| Crystal | System | Method | Remark | log10(k/s⁻¹) from the adsorbed state at 400 °C |
|---|---|---|---|---|
| a-SiO₂ (4.1 OH/nm²) | reaction MoF6 → MoF5* + F* at a full inhibitor layer of acetylacetone (enol) (bound by Hacac → C5H7O2* + H*; 0.7 per nm²), 1.45 nm² cell, gas at 10 Pa | transition-state theory on optB88-vdW//r2SCAN+rVV10 | not checked against measurements; from a constrained structure, not a true saddle; one patch of a glass that a learned potential made; the slab has a lower form; with estimated vibrations | 4.3 |